Within scalar-relativistic ωB97M-V, the Ag–Bi pair (neutral atoms, isolated) (CM-frame energies, classical scattering off the repulsive wall of the lowest electronic state found) (remark: not checked against measurements) is found to have a σm at 100 eV of 5.85 Å², a σm at 300 eV of 3.87 Å², a σm at 1000 eV of 2.23 Å² and a σm at 3000 eV of 1.25 Å².

the B–Au pair (neutral atoms, isolated) (CM-frame energies, classical scattering off the repulsive wall of the lowest electronic state found) was studied in scalar-relativistic PBE0 (remark: not checked against measurements), where its σm at 100 eV equals 2.60 Å², its σm at 300 eV equals 1.56 Å², its σm at 1000 eV equals 0.757 Å² and its σm at 3000 eV equals 0.344 Å².